Simulation summary

(101̄7) calcite-type strontium carbonate surface (R3̄c) by r2SCAN meta-GGA → surface energy 0.53 J/m2
triclinic NbAuSn₂ (P1) by r2SCAN meta-GGA → density 9.46 g/cm³, energy above competing phases 107 meV/atom, cohesive energy 4.14 eV/atom, states at Fermi level 0.55 per eV per atom
YMg3AsP2 (P21/m) by r2SCAN+rVV10 → calculated band gap 0.94 eV
CdZnSnSb2Se (P3m1), (0001) surface by r2SCAN+rVV10 → surface energy 0.35 J/m2
VO (Cmcm) by r2SCAN+U → shear modulus 108 GPa, Young's modulus 272 GPa
CsK6NaGe4Si4 (Pbca) by HSE06 hybrid DFT → calculated band gap 2.24 eV
trigonal AgRuTaO₅ (P3) by r2SCAN meta-GGA → density 7.81 g/cm³, energy above competing phases 80 meV/atom, cohesive energy 5.68 eV/atom
orthorhombic Hf₂Co₂H (Cmce) by DFT (PBEsol) (remark: the magnetic order is undecided) → largest atomic moment 0.29 μB, magnetisation 0.00 T, size of the spin polarisation at Fermi level 0.00 %, lead of parallel spins over the best other order -1 meV per magnetic atom
(310) A15 Nb₃Si surface (Pm3̄n) by r2SCAN meta-GGA → surface energy 2.28 J/m2
Fe3GaAl2 (Pmmm) by PBEsol+DMFT at 600 K with a fixed double counting, paramagnetic → paramagnet's gap by DMFT 0.0 eV, mass enhancement by DMFT 3.72, electronic heat capacity coefficient γ by DMFT, per formula unit 94.5 mJ/(mol K²), largest instantaneous local moment along one axis by DMFT 2.07 μB, paramagnet's largest lasting local moment along one axis by DMFT 1.40 μB
tetragonal titanium(IV) oxide (TiO₂) (I4̄2d) by r2SCANh → net moment 0.00 μB/atom
cubic K₂LiAlH₆ by r2SCAN meta-GGA → energy of formation -0.36 eV/atom
monoclinic Rh₂PdPtIn₂Sb₂ (P2/m) by r2SCAN+rVV10 → net moment 0.00 μB/atom
Ge2SiP4 (Pnma) by r2SCAN+rVV10 → volume 22.7 Å³/atom
tetragonal Co₄Rh₅Be₃ (P4/mmm) by r2SCAN meta-GGA → density 9.44 g/cm³, energy above competing phases 15 meV/atom, cohesive energy 5.10 eV/atom, states at Fermi level 0.63 per eV per atom
YPtTiTe5 (C2/m) by r2SCAN+rVV10 (remark: the magnetic order is undecided) → net moment 0.12 μB/atom
DyYb (P-6m2) by r2SCAN meta-GGA (remark: 4f moments left out) → net moment 0.00 μB/atom
orthorhombic KLiO₂ (Cmme) by r2SCANh → calculated band gap 4.99 eV
orthorhombic AgFeO(SeO₃) (Pnma) by r2SCAN+U+rVV10 → volume 12.7 Å³/atom
NiW2O6 (P42/mnm) by PET-OMat, harmonic, on a structure that the potential relaxed and DFT didn't → lowest optical phonon at Γ (negative if imaginary) by a learned potential 84 cm⁻¹, highest phonon at Γ without the LO shift by a learned potential 826 cm⁻¹, lowest phonon among the waves that double the cell (negative if imaginary) by a learned potential 53 cm⁻¹, most imaginary phonon (negative, or 0 if there is none) by a learned potential 0 cm⁻¹, top of the phonon spectrum by a learned potential 840 cm⁻¹, mean phonon frequency by a learned potential 371 cm⁻¹
VMnC (P4/nmm) by r2SCAN meta-GGA → shear modulus 89 GPa, Young's modulus 222 GPa
orthorhombic NiSnSb₂S₆ (Pnnm) by r2SCAN+rVV10 → volume 21.5 Å³/atom
monoclinic V₂MoO₆ (Cm) by r2SCAN+U → density 3.95 g/cm³, energy above competing phases 249 meV/atom
orthorhombic In₂RuO₆ (P2₁2₁2₁) by HSE06 hybrid DFT → calculated least direct gap 1.63 eV, density 6.45 g/cm³
triclinic Mn₄O₅(OH)₃ (P1) by r2SCAN+U → net moment 0.00 μB/atom
Ir2WO6 (Pna21), (110) surface, against: water by DD-RSH-CAM, as a correction to r2SCAN → ionisation energy by DD-RSH-CAM 5.74 eV, electron affinity by DD-RSH-CAM 4.56 eV
monoclinic strontium pernitride (SrN₂) (C2/c) by r2SCAN meta-GGA → energy of formation -0.65 eV/atom
OsReCN3 (P21) by HSE06 hybrid DFT → calculated band gap 0.00 eV
tetragonal Ir₂ReO₆ (P4₂/mnm) by DFT (PBEsol) → density 11.56 g/cm³, energy above competing phases 131 meV/atom, states at Fermi level 0.45 per eV per atom
trigonal Hf₂Zr₂Mn₆InGa (P3̄m1) by r2SCAN meta-GGA → energy above competing phases 49 meV/atom, cohesive energy 4.30 eV/atom, states at Fermi level 0.73 per eV per atom
(110) triclinic Al₃BO₆ surface (P1̄) by r2SCAN meta-GGA → ionization energy 6.79 eV
monoclinic LaZrF₇ (P2₁) by PBE0 → energy for water vapour to drive off HF 0.40 eV per HF